Computed values

rev-vdW-DF2 gives the neutral nitrogen vacancy (VN) (site 3 of 3) in Hf3Zr2N5 (space group C2/m) (calculated in a cell of 30 atoms) a density of states N(E) averaged over approximately EF ± 0.4 eV of 0.337 states/eV per atom.

AM05 gives cobalt at a substitutional site (CoFe) in Fe (space group I4/mmm) (sublattice concentration 1/32) a density of states N(E) averaged over approximately EF ± 0.4 eV of 1.409 states/eV per atom, a spin polarization near the Fermi level of 2.18 %, a total magnetic moment per cell of 1.675 Bohr magnetons and a maximum site-projected spin moment of 1.687 Bohr magnetons.

RPBE predicts that BaPbZrNbO6 (space group I4/mmm) has a density of states N(E) averaged over approximately EF ± 0.4 eV of 0.259 states/eV per atom.

r2SCAN meta-GGA predicts that arsenic on the silicon site (AsSi) in TiGeSi (space group F222) (sublattice concentration 1/12) has a density of states N(E) averaged over approximately EF ± 0.4 eV of 0.335 states/eV per atom.

r²SCAN+D3(BJ)-ATM+SOC predicts that gallium on the zinc site (GaZn) in Y2PtZn (space group P4/mmm) (x_Ga = 10%) has a density of states N(E) averaged over approximately EF ± 0.4 eV of 0.532 states/eV per atom.

DFT (PBEsol) predicts that a sheet of Nb2PdS6 has a density of states N(E) averaged over approximately EF ± 0.4 eV of 0.172 states/eV per atom.

DFT (PBE) gives bismuth on the antimony site (BiSb) in Ba2SrPt3Sb3 (space group R32) (sublattice concentration 1/12) a density of states N(E) averaged over approximately EF ± 0.4 eV of 0.546 states/eV per atom.

DFT (PBE) gives NbTi3C4 (space group R-3m) a density of states N(E) averaged over approximately EF ± 0.4 eV of 0.249 states/eV per atom.

DFT (PBEsol) predicts that CsCl-type LiPd (space group Pm-3m) has a density of states N(E) averaged over approximately EF ± 0.4 eV of 0.331 states/eV per atom.

DFT (PBE) gives phosphorus on the oxygen site (PO) (site 4 of 4) in Re2MoO9 (space group Cmmm) (sublattice concentration 1/18) a density of states N(E) averaged over approximately EF ± 0.4 eV of 0.371 states/eV per atom.

DFT (PBEsol) predicts that silver on the platinum site (AgPt) (site 3 of 4) in Pt4SiGe3 (space group Pm) (x_Ag = 6.25%) has a density of states N(E) averaged over approximately EF ± 0.4 eV of 0.292 states/eV per atom.

DFT-LDA predicts that a neutral native nitrogen interstitial (N_i) in δ3-MoN (calculated in a cell of 32 atoms) has a density of states N(E) averaged over approximately EF ± 0.4 eV of 0.421 states/eV per atom.

SCAN predicts that TaNbS2Se2 (space group P3m1) (remark: doubtful) has a density of states N(E) averaged over approximately EF ± 0.4 eV of 0.638 states/eV per atom.

DFT (PBEsol) predicts that HfTiC2 (space group C2/m) has a density of states N(E) averaged over approximately EF ± 0.4 eV of 0.161 states/eV per atom.

r2SCAN meta-GGA gives Cd substituting for Tl in Li3TlTe3 (space group Pm-3m) (1 in 4) (remark: doubtful) a density of states N(E) averaged over approximately EF ± 0.4 eV of 0.385 states/eV per atom.

DFT (PBEsol) gives Sn2CuAu (space group P-3m1) a density of states N(E) averaged over approximately EF ± 0.4 eV of 0.379 states/eV per atom.

DFT-LDA gives the neutral boron vacancy (Vac_B) (site 1 of 2) in ScVB4 (space group Pmmm) (calculated in a cell of 24 atoms) a density of states N(E) averaged over approximately EF ± 0.4 eV of 0.300 states/eV per atom.

DFT (PBE) predicts that cobalt on the silicon site (CoSi) (site 1 of 8) in Ge2Si4C (space group Cm) (sublattice concentration 1/16) has a density of states N(E) averaged over approximately EF ± 0.4 eV of 0.151 states/eV per atom.

PBEsol+D3(BJ) predicts that Li2GaPTe (space group P4/mmm) has a density of states N(E) averaged over approximately EF ± 0.4 eV of 0.242 states/eV per atom.

r2SCAN meta-GGA predicts that a sheet of TiSSe (remark: doubtful) has a density of states N(E) averaged over approximately EF ± 0.4 eV of 0.175 states/eV per atom.

r2SCAN meta-GGA predicts that Ru2Ni3PtAl6 (space group Cm) has a density of states N(E) averaged over approximately EF ± 0.4 eV of 0.374 states/eV per atom and a mixing enthalpy with respect to Cmmm RuNi2Al3 and Cmmm RuPt2Al3 of 3.814 meV atom⁻¹.

rSCAN predicts that Cd3Ag3Sn2 (space group Pmm2) has a density of states N(E) averaged over approximately EF ± 0.4 eV of 0.318 states/eV per atom.

TPSS gives C14 ScOs2 a density of states N(E) averaged over approximately EF ± 0.4 eV of 0.883 states/eV per atom.

WC gives neutral antisite aluminum on the rhodium sublattice (AlRh) in Rh3Al (space group P63/mmc) (calculated in a cell of 24 atoms) a density of states N(E) averaged over approximately EF ± 0.4 eV of 0.958 states/eV per atom.

DFT-LDA predicts that NbVCO (space group R3m) has a density of states N(E) averaged over approximately EF ± 0.4 eV of 0.480 states/eV per atom.

DFT (PBEsol) gives Hf substituting for Nb (site 5 of 6) in Nb2AsP (space group Cm) (8.33% Hf) a density of states N(E) averaged over approximately EF ± 0.4 eV of 0.317 states/eV per atom.

DFT-LDA predicts that the neutral vanadium vacancy (Vac_V) in VGe3 (space group Pm-3n) (calculated in a cell of 32 atoms) has a density of states N(E) averaged over approximately EF ± 0.4 eV of 0.680 states/eV per atom, a spin polarization near the Fermi level of -4.88 %, a total magnetic moment per cell of 11.49 Bohr magnetons and a maximum site-projected spin moment of 1.891 Bohr magnetons.

DFT (PBE) predicts that Cu substituting for Ag in Mg2AgZn (space group Fm-3m) (1 in 8) has a density of states N(E) averaged over approximately EF ± 0.4 eV of 0.284 states/eV per atom.

LDA (VWN) gives Li (space group Im-3m) a density of states N(E) averaged over approximately EF ± 0.4 eV of 0.498 states/eV per atom.

DFT-LDA gives neutral antisite gallium on the scandium sublattice (GaSc) in ScInGa2Se6 (space group P-3m1) (calculated in a cell of 40 atoms) a density of states N(E) averaged over approximately EF ± 0.4 eV of 0.290 states/eV per atom.

r²SCAN+SOC predicts that a neutral N vacancy (site 2 of 5) in HfZr3TiN5 (space group R3m) (40-atom cell) has a density of states N(E) averaged over approximately EF ± 0.4 eV of 0.328 states/eV per atom.

r2SCAN meta-GGA gives carbon on the nitrogen site (CN) (next to 2 Hf, 2 Ti and 2 Zr) in HfZr2TiN4 (space group Cmmm) (x_C = 12.5%) a density of states N(E) averaged over approximately EF ± 0.4 eV of 0.348 states/eV per atom.